1. RaLa2F8 [C2/m]: HSE06 calculated minimum direct band gap 9.03 eV, calculated fundamental gap including spin–orbit effects 8.99 eV, calculated lowest direct energy gap with spin–orbit effects 8.99 eV
2. Rb2HgCl2F2 [I4/mmm]: r²SCAN+rVV10 calculated minimum direct band gap 3.77 eV, calculated fundamental gap including spin–orbit effects 2.59 eV